Computed values

| crystal | space group | system | theory | remark | lowest-lying phonon scattering resonance frequency, phase-shift derived, sharp or broad [THz] |
|---|---|---|---|---|---|
| zinc-blende BN | - | O_N, charge +1 | r²SCAN + T-matrix | not checked against measurements; the defect's scattering is probably a little low; a charged defect's resonance can depend on the cell's size | 17 |
| cubic InP | F-43m, cubic | Cr_In, neutral, 3 unpaired electrons | HSE06 (partly with r²SCAN force constants) + T-matrix | not checked against measurements; leaves out scattering by the defect's spin or reorientation; rough, as its electronic state depends on the k-points; rough, as an atom is too loosely held to be harmonic | 0.29 |
| rhombohedral ZnInGaO4 | R3m, rhombohedral | Na_Zn, ordered model, charge -1 | HSE06 (partly with r²SCAN force constants) + T-matrix | not checked against measurements; the defect's scattering is probably a little low; a charged defect's resonance can depend on the cell's size; the change in the bonds probably reaches beyond the atoms calculated; the real, disordered material conducts heat much less well | 4.9 |
| diamond cubic Si | Fd-3m, cubic | Pt_i, neutral | HSE06 (partly with r²SCAN force constants) + T-matrix | not checked against measurements; from a small supercell, whose images affect the defect strongly; rough, as an atom is too loosely held to be harmonic | 0.34 |
| β-Si3N4 | P6_3/m, hexagonal | As_N, 6h N site, charge -2, As relaxed off the site | r²SCAN + T-matrix | not checked against measurements; the defect's scattering is probably a little low; a charged defect's resonance can depend on the cell's size; this method makes the pure crystal's conductivity far too high | 3.3 |
| bixbyite In2O3 | Ia-3, cubic | O vacancy, neutral | PBEsol (partly with r²SCAN force constants) + T-matrix | not checked against measurements; a lower structure may have been missed; this charge state may not be the stable one | 1.5 |
| 4H-SiC | - | As_C, 4H polytype, hexagonal (h) C site, charge +1 | r²SCAN + T-matrix | not checked against measurements; the defect's scattering is probably a little low; a charged defect's resonance can depend on the cell's size | 5.6 |
| cubic MgO | Fm-3m, cubic | Hf_Mg, charge +1, 1 unpaired electron | HSE06 (partly with r²SCAN force constants) + T-matrix | not checked against measurements; the defect's scattering is probably a little low; a charged defect's resonance can depend on the cell's size; leaves out scattering by the defect's spin or reorientation | 3.8 |
| ZB InAs | - | Bi_As, neutral | PBEsol (partly with r²SCAN force constants) + T-matrix | not checked against measurements; the host's gap nearly or wholly closes in this functional | 1.1 |
| zinc-blende GeSi | - | Mg_Si, ordered model, neutral, 2 unpaired electrons | r²SCAN + T-matrix | not checked against measurements; leaves out scattering by the defect's spin or reorientation; the change in the bonds probably reaches beyond the atoms calculated; rough, as its electronic state depends on the k-points; the real, disordered material conducts heat much less well; sensitive to a small gap between the defect's levels | 2.1 |
| wurtzite AlN | - | Zr_Al, charge +1 | PBEsol (partly with r²SCAN force constants) + T-matrix | not checked against measurements; the defect's scattering is probably a little low; a charged defect's resonance can depend on the cell's size | 3.9 |
| zinc-blende AlSb | - | Cl_Sb, neutral, Cl relaxed off the site, like an interstitial beside a vacancy | r²SCAN + T-matrix | not checked against measurements | 3.1 |
| zinc-blende GaP | F-43m, cubic | O_P, charge +1 | r²SCAN + T-matrix | not checked against measurements; the defect's scattering is probably a little low; a charged defect's resonance can depend on the cell's size | 1.8 |
| C | Fd-3m | Ca on C's site, charge -1, 1 unpaired electron | r²SCAN + T-matrix | not checked against measurements; leaves out scattering by the defect's spin or reorientation | 3.9 |
| cubic AlAs | - | Fe_Al, charge -1, 4 unpaired electrons | HSE06 (partly with r²SCAN force constants) + T-matrix | not checked against measurements; the defect's scattering is probably a little low; a charged defect's resonance can depend on the cell's size; leaves out scattering by the defect's spin or reorientation | 2.2 |
| wurtzite GaN | P6_3mc, hexagonal | Al_i, charge +1 | PBEsol (partly with r²SCAN force constants) + T-matrix | not checked against measurements; the defect's scattering is probably a little low; a charged defect's resonance can depend on the cell's size; rough, as an atom is too loosely held to be harmonic | 1.7 |
| B4 ZnO | - | Sb_Zn, charge +3 | PBEsol (partly with r²SCAN force constants) + T-matrix | not checked against measurements; the defect's scattering is probably a little low; a charged defect's resonance can depend on the cell's size; the change in the bonds probably reaches beyond the atoms calculated | 1.5 |
| beta-Ga2O3 | C2/m, monoclinic | C_O, threefold (two tetrahedral Ga neighbors) O site, charge +4, C relaxed off the site, like an interstitial beside a vacancy | HSE06 (partly with r²SCAN force constants) + T-matrix | not checked against measurements; the defect's scattering is probably a little low; a charged defect's resonance can depend on the cell's size; rough, as an atom is too loosely held to be harmonic | 0.27 |
| cubic BAs | - | O_As, charge +1, O relaxed off the site | PBEsol (partly with r²SCAN force constants) + T-matrix | not checked against measurements; from a small supercell, whose images affect the defect strongly | 7.6 |
| cubic AlP | - | Cu_Al, charge -2 | r²SCAN + T-matrix | not checked against measurements; the defect's scattering is probably a little low; a charged defect's resonance can depend on the cell's size | 3.0 |
| alpha-Al2O3 | - | As_Al, neutral | HSE06 (partly with r²SCAN force constants) + T-matrix | not checked against measurements | 4.8 |
| rutile GeO2 | - | S_O, neutral | HSE06 (partly with r²SCAN force constants) + T-matrix | not checked against measurements | 3.2 |
| tetragonal rutile SnO2 | - | As_O, charge +3, As relaxed off the site, like an interstitial beside a vacancy | PBEsol (partly with r²SCAN force constants) + T-matrix | not checked against measurements; the defect's scattering is probably a little low; a charged defect's resonance can depend on the cell's size | 1.5 |
| diamond-cubic Ge | Fd-3m | Nb on Ge's site, charge +1, Nb relaxed off the site, like an interstitial beside a vacancy | PBEsol (partly with r²SCAN force constants) + T-matrix | not checked against measurements; rough, as its electronic state depends on the k-points; the host's gap nearly or wholly closes in this functional; rough, as an atom is too loosely held to be harmonic; the force constants are rough; sensitive to a small gap between the defect's levels | 0.99 |